r²SCAN gives a boron interstitial defect in TiN (space group Fm-3m, no. 225) (B at its preferred site, with 3 N and 1 Ti in its coordination shell) a lowest of the three local vibrational mode energies of B (host atoms fixed) of 98 meV, a ħω_2 of B in the frozen host (ω1 ≤ ω2 ≤ ω3) of 98 meV and a highest vibrational mode energy ħω of B (host atoms fixed) of 98 meV.

r²SCAN predicts that interstitial B in Ir (space group Fm-3m) (most stable site, B next to 6 Ir) has a lowest of the three local vibrational mode energies of B (host atoms fixed) of 87 meV, a ħω_2 of B in the frozen host (ω1 ≤ ω2 ≤ ω3) of 87 meV and a highest vibrational mode energy ħω of B (host atoms fixed) of 87 meV.

r²SCAN gives B trapped at a vacancy of Ta in TaN (space group P-6m2) (B next to 2 N) a lowest of the three local vibrational mode energies of B (host atoms fixed) of 44 meV, a ħω_2 of B in the frozen host (ω1 ≤ ω2 ≤ ω3) of 92 meV and a highest vibrational mode energy ħω of B (host atoms fixed) of 113 meV.

r²SCAN predicts that boron trapped by the aluminum vacancy in AlNi (space group Pm-3m, no. 221) (8 Ni and 6 Al around the boron atom) has a lowest of the three local vibrational mode energies of B (host atoms fixed) of 28 meV, a ħω_2 of B in the frozen host (ω1 ≤ ω2 ≤ ω3) of 28 meV and a highest vibrational mode energy ħω of B (host atoms fixed) of 28 meV.